DFT results

InGaZnO4 (amorphous, low density, 4.75 g/cm³), O atom (bonded to 1 In, 1 Ga and 1 Zn; 3.99 Å from the defect) at interstitial H (charge -1; as a hydroxyl; nearest metals Ga at 2.4 Å, Ga at 2.5 Å, Zn at 2.5 Å, Zn at 3.2 Å and In at 3.4 Å) by HSE06 on r2SCAN geometries (remark: such values missed their lab check; a learned potential made the glass; metals trap two of the electrons, and in HSE06 such forms are almost never as stable as charge +1; includes a lasting rearrangement of the glass; the sign means little, as η is near 1) → C_Q (e²qQ/h) of ¹⁷O -4.68 MHz
adsorbed PF3 on Ru(0001) with preadsorbed O at 7.5 atoms/nm², 1.59 nm² cell by RPBE//rev-vdW-DF2 (remark: the same calculation in rev-vdW-DF2 missed its lab check on clean surfaces) → ΔE_ads (negative for stable adsorption) -0.85 eV
dried a-SiO2 with strained, exposed Si atoms and 1.4 free OH groups per nm², O atom (in CH3O; bonded to C, and to Si of the surface; accepting an H bond from O) of reacted Hf(OMe)4 (split into C3H9HfO3 (on O and Si) and CH3O (on Si)), coverage 0.69 per nm² by r2SCAN ΔSCF on r2SCAN+rVV10 geometries (remark: not checked against measurements; one small patch, and a learned potential made the glass; the surface is metastable, as it has a lower form; other products may be lower) → O 1s BE shift (ref. O bound to C and Hf in Hf(OMe)4 vapor) 1.10 eV, initial-state part of the O 1s shift (relative to O bonded to C and Hf in gaseous Hf(OMe)4) 1.28 eV, final-state (screening) part of the O 1s shift (relative to O bonded to C and Hf in gaseous Hf(OMe)4) -0.18 eV
GaN (P63mc), Mn on Ga's site at the threading mixed (a+c) dislocation, Burgers vector 1/3⟨11-23⟩, line along [0001], glide plane (1-100), lowest core structure found, one defect per 10.4 Å of line by HSE06 on r2SCAN geometries (remark: not checked against measurements) → lowest-formation-energy charge state in the dislocation core, EF at midgap 0.00 e, most stable charge state in the bulk with the Fermi level at mid-gap 0.00 e, charge transition level ε(+2/0) at the dislocation core, relative to the bulk VBM 1.09 eV, charge transition level ε(0/-1) at the dislocation core, relative to the bulk VBM 2.08 eV, (+2/+1) transition level above the bulk valence band maximum for the defect in bulk material 0.45 eV, (+1/0) transition level above the bulk valence band maximum for the defect in bulk material 0.85 eV